Calculated properties

Within r2SCAN+D3(BJ), orthorhombic Sr₂CaWN₄ (space group Pmn2₁) is found to have a calculated widest gap in the density of states around EF of 2.506 eV and a calculated energy of the lowest unoccupied state relative to the highest occupied state of 2.506 eV.
rhombohedral PtPd₂Ge₄(11-20) surface (space group R-3m) (9.8 Å slab) was studied in HSE03 (remark: doubtful: it includes the strain energy of another functional's geometry), where its specific surface energy equals 0.95 J m-2.
Substitutional antimony on the silicon site (Sb_Si) (site 3 of 3) in tetragonal Co₂Ni₃Si₁₀ (space group I4/mmm) (5% Sb-doped) was studied in PBEsol+DMFT, where its largest paramagnetic-state d-shell local moment at long times equals 0.030 Bohr magnetons and its largest unscreened (instantaneous) d-shell local moment equals 1.283 Bohr magnetons.
monoclinic ordered CaPtIn₁.₅Ga₀.₅ (space group Cm) was studied in r²SCAN, where its N(E) within ~0.4 eV of EF equals 0.385 states/eV per atom.